First-principles data

revTPSS gives NbWMo2 (P2/m) ((001)-plane biaxial strain: +1%) a N(E) within ~0.2 eV of EF of 0.462 states/eV per atom, a mean magnitude of the group velocity on the Fermi surface of 7.248 10⁵ m/s, a strain energy per atom of 3.964 meV atom⁻¹ and an average of the two in-plane principal stresses (tension taken as positive) of 4.131 GPa.